Calculated properties

Formula & Case & Theory & Remark & Formation energy at the electrode's Fermi level (against fcc Al and N2 molecules) [eV] \\
\hline
Al_N substitution in the TiN(001)/amorphous HfO₂/TiN(001) sandwich containing 5.2 extra O per nm² & N = 8.6×10¹³ cm⁻², 0.7 Å from the electrode's outermost plane at interface 1, site with 1 Hf and 5 Ti bonds & hybrid DFT (HSE06) & one site in one model; the defect moves or rebonds away from this site; includes another atom's leaving its site; includes a wider rearrangement of the stack; a hybrid's energy for a metal is a doubtful reference; not checked against measurements & 0.38 \\